Relaxed structures from a DFT study of interstitial C near the interface of nitrided SiO2 on 4H-SiC(11-20)

They can include metastable forms and reference structures, such as a clean host or a free molecule. Learned potentials proposed many of the starting structures, and made any amorphous part.

A periodic cell (C69H4N12O60Si107, charge -2), relaxed in r2SCAN:
252
Lattice="10.6618 0 0 0 10.0772 0 0.2082 1.0451 27.3764" pbc="T T T"
Si 10.589 5.832 0.012
Si 2.599 0.153 0.625
C 2.706 2.106 0.577
Si 0.907 2.882 0.664
Si 6.19 7.785 0.697
C 6.29 9.665 0.715
Si 8.001 0.392 0.777
Si 6.26 2.839 0.816
N 0.935 4.62 0.828
Si 4.58 5.266 0.807
Si 0.829 7.94 0.754
N 6.196 4.583 0.934
N 4.616 7.02 0.92
N 9.898 7.221 0.908
N 0.968 9.693 0.902
N 7.83 2.13 0.957
C 3.596 9.645 2.15
Si 5.352 0.243 2.213
Si 0.029 0.262 2.217
C 10.666 2.138 2.175
Si 3.557 2.737 2.216
Si 8.874 2.82 2.225
C 3.557 4.636 2.247
Si 7.183 5.246 2.232
Si 1.787 5.284 2.195
C 7.157 7.148 2.172
C 1.836 7.178 2.224
Si 3.609 7.738 2.206
Si 8.932 7.754 2.196
C 8.927 9.687 2.208
C 5.32 2.128 2.273
C 8.845 4.606 2.29
Si 2.686 0.206 3.72
C 2.663 2.107 3.748
Si 0.886 2.759 3.731
Si 9.763 5.251 3.701
Si 0.92 7.781 3.75
Si 6.259 7.772 3.731
Si 8.033 0.23 3.762
C 8.019 2.107 3.801
Si 6.245 2.757 3.786
C 0.906 4.644 3.758
C 6.223 4.646 3.8
Si 4.459 5.258 3.782
C 4.476 7.159 3.783
C 9.8 7.164 3.776
C 0.907 9.679 3.774
C 6.25 9.665 3.753
Si 5.361 0.223 5.279
Si 10.69 0.229 5.296
C 5.343 2.117 5.317
C 10.681 2.125 5.301
Si 3.566 2.741 5.284
Si 8.903 2.756 5.302
C 3.559 4.629 5.319
C 8.915 4.64 5.327
Si 1.784 5.265 5.285
Si 7.139 5.261 5.296
C 1.805 7.161 5.311
C 7.145 7.16 5.292
Si 3.581 7.781 5.292
Si 8.925 7.778 5.291
C 3.581 9.672 5.287
C 8.917 9.667 5.311
C 2.684 2.12 6.844
Si 0.907 2.748 6.824
Si 6.241 2.748 6.833
C 0.91 4.635 6.846
Si 4.466 5.263 6.83
Si 9.797 5.265 6.832
C 4.475 7.16 6.845
C 9.808 7.159 6.849
Si 0.919 7.784 6.828
Si 6.253 7.783 6.812
C 6.248 9.672 6.832
Si 2.691 10.304 6.821
Si 8.027 10.306 6.828
C 8.017 2.122 6.86
C 6.242 4.636 6.852
C 0.918 9.674 6.853
C 5.351 2.124 8.377
C 10.685 2.122 8.381
Si 3.576 2.747 8.371
Si 8.908 2.748 8.378
C 3.579 4.636 8.382
C 8.912 4.635 8.391
Si 1.803 5.266 8.362
Si 7.138 5.268 8.365
C 1.815 7.161 8.373
C 7.146 7.162 8.363
Si 3.589 7.786 8.367
Si 8.922 7.785 8.362
C 3.584 9.676 8.377
C 8.918 9.674 8.382
Si 5.361 10.307 8.354
Si 10.693 10.306 8.378
C 2.687 2.124 9.932
C 8.017 2.123 9.933
Si 0.907 2.743 9.909
Si 6.241 2.751 9.897
C 0.916 4.632 9.913
C 6.249 4.64 9.913
Si 4.475 5.269 9.9
Si 9.801 5.263 9.907
C 4.489 7.167 9.918
C 9.818 7.159 9.907
Si 0.934 7.783 9.897
Si 6.265 7.789 9.886
C 0.924 9.673 9.94
C 6.255 9.677 9.895
Si 2.7 10.305 9.914
Si 8.033 10.307 9.906
C 5.359 2.137 11.438
C 3.599 4.647 11.449
Si 1.814 5.258 11.43
Si 7.132 5.275 11.435
C 1.831 7.165 11.429
C 7.16 7.172 11.426
Si 8.947 7.79 11.43
Si 5.377 10.312 11.416
C 10.683 2.119 11.457
Si 8.898 2.736 11.469
Si 3.571 2.755 11.462
C 8.905 4.63 11.461
Si 3.611 7.789 11.45
C 3.591 9.686 11.47
C 8.921 9.681 11.457
Si 10.698 10.299 11.479
Si 0.872 2.714 13.015
Si 6.232 2.762 12.982
C 0.916 4.617 12.984
C 6.249 4.652 13.017
Si 4.465 5.28 12.998
Si 9.83 5.274 12.957
C 4.538 7.163 13.023
C 9.874 7.161 12.969
Si 0.981 7.78 12.978
Si 6.303 7.788 12.975
C 6.274 9.682 12.961
Si 2.69 10.328 13.013
Si 8.051 10.287 13.015
C 2.647 2.136 13.058
C 7.998 2.115 13.055
C 0.935 9.668 13.088
N 10.556 1.999 14.335
N 5.209 2.137 14.268
N 3.48 4.619 14.325
N 2.001 7.1 14.252
N 7.308 7.131 14.283
Si 1.871 5.362 14.409
Si 7.231 5.371 14.449
Si 8.924 7.806 14.441
N 8.993 9.569 14.359
Si 5.335 10.452 14.374
Si 8.972 2.756 14.54
Si 3.629 2.867 14.478
C 8.984 4.658 14.543
Si 3.579 7.813 14.48
C 3.639 9.679 14.495
Si 10.58 10.323 14.557
H 3.129 10.03 15.402
O 6.356 10.134 15.58
O 0.91 5.143 15.731
H 8.399 2.273 15.817
O 6.442 4.912 15.784
O 9.627 7.094 15.757
Si 9.969 5.482 15.905
O 4.184 7.315 15.907
O 3.156 2.52 16.02
O 0.43 9.899 16.073
O 4.165 4.691 17.145
Si 5.75 5.052 17.212
Si 6.423 10.021 17.157
Si 3.36 3.32 17.432
O 9.543 5.002 17.388
Si 4.669 7.595 17.418
O 5.169 9.117 17.611
O 7.804 9.341 17.576
O 5.879 6.569 17.739
Si 0.547 9.963 17.699
O 6.44 1.41 17.784
O 0.436 1.43 18.138
O 1.931 3.569 18.112
O 6.443 4.009 18.219
O 1.975 9.393 18.192
O 4.265 2.514 18.522
O 3.479 7.328 18.473
O 10.105 9.133 18.559
Si 5.875 2.583 18.712
Si 0.981 2.642 19.043
Si 9.91 5.003 18.96
Si 8.554 9.283 19.003
O 0.472 6.037 19.244
Si 2.771 8.519 19.305
O 10.354 3.526 19.448
O 7.906 8.027 19.783
O 8.651 5.49 19.853
O 8.319 10.607 19.914
O 3.93 9.408 19.977
O 6.4 2.398 20.208
O 1.851 2.132 20.296
O 1.819 7.907 20.459
Si 0.703 6.768 20.683
Si 8.471 6.852 20.735
Si 7.271 1.241 20.94
O 9.947 7.4 21.153
Si 4.599 9.789 21.398
O 6.169 10.204 21.353
Si 2.36 1.81 21.793
O 1.08 5.66 21.801
O 3.743 0.985 21.877
O 7.515 6.561 21.976
O 8.12 1.954 22.111
O 4.498 8.479 22.321
O 1.15 0.999 22.495
O 2.692 3.145 22.645
O 9.739 4.096 22.617
O 7.062 4.19 22.948
Si 8.396 3.259 23.055
Si 0.235 5.157 23.106
Si 6.924 5.778 23.288
O 5.408 6.335 23.551
Si 5.181 7.963 23.698
O 10.227 6.428 23.8
O 6.696 8.491 23.842
Si 1.073 10.82 24.109
Si 2.341 3.393 24.218
O 1.248 4.572 24.205
O 2.084 9.623 24.408
O 10.195 10.677 24.503
O 8.674 2.758 24.566
O 7.816 5.972 24.618
O 1.648 2.075 24.835
O 4.436 8.679 24.914
Si 9.221 6.687 25.036
O 7.603 10.524 25.011
O 3.626 3.729 25.108
O 8.968 8.274 25.067
Si 8.948 1.309 25.24
Si 7.504 8.925 25.17
Si 3.028 9.107 25.635
O 2.595 7.671 26.198
O 9.706 6.076 26.439
C 1.271 8.051 26.642
O 6.873 8.409 26.561
Si 4.049 3.957 26.661
O 3.306 10.366 26.685
O 9.166 1.318 26.825
H 0.387 3.588 26.805
O 5.599 3.421 26.86
O 4.154 5.57 26.871
H 5.968 11.071 27.202

A periodic cell (C69H4N12O60Si107, charge -1, net moment 1 μB), relaxed in r2SCAN:
252
Lattice="10.6618 0 0 0 10.0772 0 0.2082 1.0451 27.3764" pbc="T T T"
Si 10.449 5.721 0.156
Si 2.6 0.146 0.634
C 2.709 2.099 0.57
Si 0.914 2.854 0.67
Si 6.18 7.793 0.695
C 6.282 9.672 0.711
Si 7.994 0.399 0.772
Si 6.257 2.844 0.812
Si 4.581 5.267 0.811
Si 0.803 7.956 0.806
N 7.83 2.139 0.947
N 0.936 4.593 0.858
N 6.196 4.59 0.926
N 4.599 7.023 0.903
N 9.888 7.22 0.935
N 0.956 9.691 0.894
C 3.592 9.644 2.149
Si 5.35 0.248 2.215
Si 0.019 0.267 2.227
C 10.666 2.136 2.175
Si 3.56 2.733 2.22
Si 8.877 2.827 2.214
C 3.562 4.634 2.248
C 8.878 4.635 2.229
Si 1.796 5.268 2.219
Si 7.185 5.254 2.224
C 1.829 7.17 2.213
C 7.145 7.155 2.17
Si 3.61 7.739 2.208
Si 8.907 7.771 2.226
C 8.919 9.693 2.205
C 5.322 2.132 2.268
Si 2.685 0.21 3.728
C 2.664 2.109 3.746
Si 0.887 2.759 3.74
Si 9.765 5.256 3.701
Si 6.253 7.78 3.737
C 6.247 9.673 3.75
Si 8.029 0.243 3.765
C 8.024 2.125 3.789
Si 6.246 2.762 3.786
C 0.906 4.645 3.765
C 6.237 4.651 3.79
Si 4.467 5.26 3.785
C 4.472 7.161 3.778
C 9.795 7.17 3.778
Si 0.914 7.784 3.762
C 0.905 9.68 3.769
Si 5.361 0.229 5.284
Si 10.688 0.234 5.302
C 5.347 2.123 5.313
C 10.682 2.128 5.299
Si 3.569 2.744 5.289
Si 8.904 2.76 5.304
C 3.565 4.633 5.315
C 8.915 4.645 5.313
Si 1.789 5.266 5.294
Si 7.14 5.267 5.299
C 1.806 7.164 5.305
C 7.141 7.166 5.288
Si 3.583 7.786 5.297
Si 8.92 7.785 5.299
C 3.581 9.676 5.284
C 8.914 9.675 5.306
C 2.686 2.124 6.84
Si 0.91 2.752 6.829
Si 6.242 2.753 6.835
C 0.913 4.639 6.844
C 6.245 4.641 6.847
Si 4.469 5.267 6.835
Si 9.799 5.27 6.83
C 4.475 7.164 6.841
C 9.808 7.165 6.844
Si 0.919 7.788 6.831
Si 6.253 7.789 6.817
C 0.918 9.678 6.848
C 6.248 9.677 6.829
Si 2.692 10.309 6.826
Si 8.026 10.312 6.832
C 8.019 2.128 6.855
C 5.354 2.128 8.374
C 10.688 2.126 8.378
Si 3.579 2.752 8.374
Si 8.91 2.752 8.38
C 3.582 4.64 8.379
C 8.914 4.639 8.382
Si 1.806 5.27 8.366
Si 7.141 5.273 8.366
C 1.816 7.165 8.368
C 7.147 7.167 8.36
Si 3.59 7.791 8.37
Si 8.923 7.79 8.365
C 3.585 9.681 8.374
C 8.919 9.679 8.378
Si 5.363 10.312 8.357
Si 10.694 10.31 8.381
C 2.689 2.128 9.929
C 8.02 2.128 9.928
Si 0.91 2.748 9.911
Si 6.244 2.756 9.898
C 0.918 4.636 9.91
C 6.252 4.644 9.909
Si 4.478 5.274 9.902
Si 9.803 5.268 9.906
C 4.49 7.171 9.914
C 9.82 7.163 9.903
Si 0.935 7.787 9.898
Si 6.267 7.794 9.888
C 0.926 9.677 9.935
C 6.257 9.681 9.892
Si 2.702 10.309 9.916
Si 8.034 10.312 9.908
C 5.362 2.141 11.435
C 3.602 4.651 11.446
Si 1.817 5.262 11.431
Si 7.135 5.28 11.435
C 1.834 7.168 11.425
C 7.162 7.177 11.423
Si 8.949 7.794 11.43
Si 5.38 10.317 11.417
C 10.686 2.123 11.454
Si 8.902 2.74 11.469
Si 3.574 2.759 11.463
C 8.908 4.634 11.457
Si 3.614 7.794 11.452
C 3.593 9.69 11.467
C 8.923 9.685 11.454
Si 10.7 10.303 11.479
Si 0.876 2.718 13.015
Si 6.236 2.766 12.981
C 0.92 4.621 12.982
C 6.253 4.656 13.014
Si 4.469 5.285 12.998
Si 9.833 5.278 12.956
C 4.541 7.167 13.021
C 9.877 7.165 12.966
Si 0.984 7.783 12.977
Si 6.306 7.793 12.976
C 6.277 9.687 12.958
Si 2.692 10.332 13.013
Si 8.054 10.292 13.015
C 2.651 2.14 13.055
C 8.002 2.119 13.051
C 0.938 9.672 13.083
N 2.004 7.103 14.248
N 10.559 2.002 14.332
N 5.213 2.141 14.264
N 3.483 4.622 14.322
N 7.312 7.135 14.28
Si 1.875 5.366 14.409
Si 7.235 5.375 14.449
Si 8.926 7.81 14.441
N 8.996 9.573 14.356
Si 5.337 10.456 14.373
Si 8.976 2.76 14.539
Si 3.634 2.87 14.476
C 8.988 4.662 14.541
Si 3.581 7.818 14.481
C 3.641 9.683 14.493
Si 10.584 10.326 14.554
H 3.131 10.036 15.399
O 6.357 10.135 15.577
O 0.915 5.146 15.729
H 8.401 2.276 15.814
O 6.448 4.912 15.782
O 9.63 7.097 15.755
Si 9.974 5.486 15.903
O 4.185 7.318 15.908
O 3.16 2.52 16.017
O 0.437 9.898 16.067
O 4.172 4.69 17.145
Si 5.758 5.052 17.212
Si 6.428 10.019 17.154
Si 3.368 3.319 17.429
O 9.551 5.004 17.388
Si 4.676 7.595 17.417
O 5.175 9.117 17.615
O 7.81 9.333 17.565
O 5.885 6.569 17.738
Si 0.554 9.959 17.691
O 6.453 1.406 17.787
O 0.438 1.424 18.135
O 1.939 3.565 18.11
O 6.451 4.008 18.22
O 1.982 9.393 18.189
O 4.272 2.511 18.518
O 3.489 7.328 18.479
O 10.114 9.124 18.552
Si 5.884 2.581 18.707
Si 0.986 2.637 19.032
Si 9.919 4.998 18.958
Si 8.562 9.275 18.988
O 0.481 6.031 19.253
Si 2.775 8.519 19.301
O 10.363 3.521 19.449
O 7.915 8.021 19.776
O 8.661 5.481 19.857
O 8.326 10.596 19.905
O 3.93 9.413 19.982
O 6.405 2.39 20.207
O 1.855 2.123 20.291
O 1.825 7.911 20.462
Si 0.71 6.772 20.683
Si 8.481 6.848 20.724
Si 7.281 1.231 20.926
O 9.951 7.394 21.163
Si 4.607 9.796 21.392
O 6.179 10.196 21.359
Si 2.373 1.815 21.78
O 1.089 5.677 21.819
O 3.752 0.988 21.892
O 7.525 6.562 21.972
O 8.138 1.935 22.103
O 4.489 8.496 22.336
O 1.168 0.999 22.499
O 2.696 3.153 22.636
O 9.746 4.093 22.616
O 7.067 4.171 22.921
Si 8.403 3.245 23.034
Si 0.238 5.155 23.106
Si 6.922 5.754 23.255
O 5.404 6.31 23.513
Si 5.185 7.928 23.674
O 10.226 6.409 23.838
O 6.683 8.48 23.861
Si 1.071 10.846 24.104
Si 2.353 3.404 24.205
O 1.249 4.569 24.211
O 2.027 9.614 24.468
O 10.203 10.683 24.521
O 8.67 2.759 24.556
O 7.785 5.953 24.609
O 1.679 2.078 24.838
O 4.405 8.563 24.929
Si 9.183 6.652 25.038
O 7.611 10.512 25.005
O 3.635 3.747 25.099
O 8.971 8.248 25.094
Si 8.942 1.316 25.236
Si 7.508 8.917 25.175
Si 3.053 9.105 25.61
O 2.415 7.682 26.112
O 9.649 6.051 26.458
O 6.867 8.411 26.564
Si 4.045 3.972 26.652
C 1.242 7.93 26.744
O 3.289 10.306 26.706
O 9.161 1.318 26.822
H 0.386 3.585 26.808
O 5.594 3.441 26.854
O 4.128 5.591 26.872
H 5.963 11.082 27.198

A periodic cell (C69H4N12O60Si107, charge -1, net moment 1 μB), relaxed in r2SCAN:
252
Lattice="10.6618 0 0 0 10.0772 0 0.2082 1.0451 27.3764" pbc="T T T"
Si 0.943 2.432 0.414
Si 2.702 0.096 0.621
C 2.813 1.975 0.562
Si 8.004 0.407 0.739
Si 9.888 5.531 0.685
Si 6.196 7.827 0.717
C 6.296 9.697 0.719
Si 6.257 2.861 0.767
N 0.892 5.123 0.75
Si 4.595 5.29 0.78
Si 0.922 7.823 0.792
N 7.852 2.158 0.895
N 6.22 4.615 0.913
N 4.628 7.042 0.923
N 9.933 7.265 0.908
N 1.047 9.577 0.905
C 0.046 2.101 2.124
Si 8.937 2.789 2.141
C 8.944 4.688 2.118
Si 0.084 0.225 2.195
Si 5.38 0.271 2.217
C 5.353 2.153 2.25
Si 3.57 2.717 2.174
C 3.562 4.634 2.202
Si 1.814 5.34 2.196
Si 7.169 5.29 2.205
C 7.194 7.182 2.169
Si 3.655 7.752 2.237
Si 8.951 7.853 2.211
C 3.648 9.63 2.171
C 8.95 9.73 2.182
C 1.884 7.198 2.271
Si 2.721 0.213 3.717
Si 8.072 0.275 3.744
C 2.696 2.112 3.724
C 8.071 2.174 3.744
Si 0.922 2.751 3.682
C 0.934 4.645 3.73
Si 9.827 5.296 3.713
Si 6.293 7.802 3.742
C 6.293 9.698 3.747
Si 6.276 2.775 3.756
C 6.282 4.666 3.766
Si 4.485 5.263 3.753
C 4.52 7.161 3.788
C 9.83 7.2 3.761
Si 0.961 7.812 3.775
C 0.941 9.692 3.772
Si 5.394 0.244 5.277
Si 0.06 0.255 5.29
C 0.053 2.147 5.27
C 5.382 2.139 5.291
Si 3.595 2.749 5.265
Si 8.944 2.774 5.279
C 3.6 4.638 5.292
C 8.94 4.663 5.274
Si 1.822 5.268 5.275
Si 7.163 5.289 5.289
C 1.839 7.167 5.307
C 7.176 7.184 5.288
Si 3.617 7.794 5.297
Si 8.95 7.81 5.291
C 3.616 9.685 5.28
C 8.946 9.7 5.29
C 2.715 2.135 6.823
C 8.049 2.144 6.829
Si 0.938 2.762 6.808
Si 6.269 2.765 6.82
C 0.94 4.649 6.826
C 6.273 4.654 6.832
Si 4.493 5.277 6.821
Si 9.829 5.285 6.813
C 4.503 7.174 6.84
C 9.835 7.18 6.833
Si 0.95 7.799 6.828
Si 6.279 7.803 6.817
C 0.946 9.69 6.839
C 6.278 9.691 6.824
Si 2.722 10.319 6.818
Si 8.055 10.327 6.82
C 5.379 2.14 8.36
C 10.713 2.136 8.362
Si 3.602 2.76 8.361
Si 8.936 2.762 8.364
C 3.604 4.649 8.365
C 8.938 4.651 8.361
Si 1.828 5.28 8.356
Si 7.163 5.284 8.36
C 1.838 7.175 8.365
C 7.17 7.178 8.356
Si 3.614 7.8 8.367
Si 8.946 7.801 8.358
C 3.609 9.69 8.368
C 8.943 9.691 8.367
Si 5.387 10.323 8.351
Si 10.72 10.32 8.373
C 2.71 2.136 9.916
C 8.042 2.138 9.913
Si 0.93 2.755 9.901
Si 6.264 2.765 9.89
C 0.937 4.644 9.9
C 6.272 4.653 9.902
Si 4.496 5.282 9.895
Si 9.822 5.276 9.897
C 4.509 7.179 9.911
C 9.838 7.172 9.896
Si 0.955 7.796 9.895
Si 6.286 7.802 9.887
C 0.946 9.686 9.93
C 6.277 9.69 9.887
Si 2.722 10.317 9.91
Si 8.055 10.321 9.9
C 5.38 2.149 11.427
C 10.703 2.13 11.445
C 8.923 4.642 11.448
C 3.617 4.657 11.438
Si 1.831 5.268 11.428
Si 7.15 5.286 11.437
C 1.848 7.175 11.421
C 7.177 7.183 11.421
Si 3.629 7.799 11.449
Si 8.964 7.8 11.427
C 8.939 9.692 11.447
Si 5.398 10.324 11.414
Si 8.918 2.747 11.461
Si 3.591 2.765 11.454
C 3.61 9.697 11.461
Si 10.717 10.31 11.477
C 2.664 2.143 13.041
C 8.017 2.126 13.044
Si 0.888 2.721 13.011
Si 6.248 2.77 12.981
C 0.929 4.625 12.979
C 6.264 4.66 13.021
Si 4.479 5.289 12.996
Si 9.842 5.283 12.957
C 4.552 7.171 13.017
C 9.887 7.17 12.962
Si 0.994 7.788 12.975
Si 6.318 7.797 12.976
C 6.292 9.692 12.956
Si 2.704 10.336 13.007
Si 8.069 10.298 13.012
C 0.949 9.676 13.083
N 2.011 7.105 14.244
N 10.573 2.004 14.33
N 5.222 2.141 14.262
N 3.49 4.624 14.315
N 7.32 7.138 14.281
Si 1.879 5.369 14.411
Si 8.934 7.815 14.439
N 9.007 9.578 14.354
Si 5.345 10.454 14.372
Si 8.989 2.764 14.538
Si 3.639 2.871 14.467
C 8.995 4.667 14.545
Si 7.238 5.378 14.467
Si 3.588 7.819 14.478
C 3.648 9.684 14.486
Si 10.597 10.327 14.567
H 3.139 10.039 15.392
O 6.343 10.107 15.585
O 0.915 5.153 15.731
H 8.41 2.273 15.808
O 6.462 4.926 15.815
O 9.64 7.108 15.752
Si 9.975 5.496 15.914
O 4.184 7.307 15.902
O 3.134 2.515 15.993
O 0.438 9.891 16.085
O 4.146 4.67 17.125
Si 5.73 5.036 17.233
Si 6.384 10.001 17.166
Si 3.321 3.312 17.41
O 9.527 5.042 17.402
Si 4.623 7.579 17.43
O 5.124 9.103 17.623
O 7.764 9.322 17.589
Si 0.522 9.965 17.72
O 6.395 1.397 17.776
O 5.825 6.55 17.778
O 0.381 1.438 18.124
O 1.884 3.574 18.071
O 6.391 3.98 18.254
O 1.945 9.427 18.272
O 3.396 7.315 18.446
O 4.202 2.49 18.504
O 10.068 9.137 18.571
Si 5.81 2.546 18.72
Si 0.935 2.656 19.013
Si 9.855 5.012 18.984
Si 8.513 9.267 19.014
O 0.411 6.039 19.309
Si 2.728 8.485 19.341
O 10.307 3.528 19.439
O 7.869 8.007 19.789
O 8.591 5.48 19.889
O 8.251 10.576 19.942
O 3.944 9.264 20.055
O 6.28 2.301 20.227
O 1.814 2.154 20.263
O 1.762 7.892 20.497
Si 0.632 6.772 20.745
Si 8.404 6.844 20.767
Si 7.186 1.179 20.97
O 9.87 7.39 21.227
O 6.137 10.106 21.446
Si 4.55 9.741 21.474
Si 2.366 1.835 21.739
O 3.746 1.013 21.802
O 1.001 5.692 21.891
O 7.427 6.596 22.015
O 8.026 1.942 22.123
O 1.183 0.977 22.453
O 4.276 8.557 22.534
O 2.716 3.167 22.586
O 9.606 4.134 22.586
O 6.952 4.19 22.937
Si 8.289 3.267 23.034
Si 10.801 5.113 23.15
Si 6.808 5.771 23.288
O 5.277 6.286 23.537
Si 4.907 7.854 23.848
O 10.178 6.317 24.001
O 6.347 8.53 24.062
Si 1.071 10.829 24.057
Si 2.366 3.38 24.165
O 1.134 4.395 24.16
O 1.925 9.54 24.48
O 10.186 10.765 24.457
O 8.591 2.792 24.557
O 7.674 5.971 24.644
O 1.813 1.991 24.774
O 7.573 10.53 24.931
O 3.639 3.792 25.044
O 8.858 8.264 24.952
Si 9.071 6.669 25.105
O 3.976 8.162 25.136
Si 8.903 1.333 25.183
Si 7.417 8.949 25.17
Si 2.832 9.137 25.764
Si 3.987 4.017 26.615
O 9.415 6.238 26.616
O 6.927 8.441 26.618
O 3.428 10.415 26.62
O 9.117 1.264 26.773
H 0.534 2.568 26.817
O 5.579 3.506 26.824
O 4.17 5.643 26.833
O 1.828 8.401 26.775
C 1.331 5.124 27.157
H 5.963 11.101 27.21
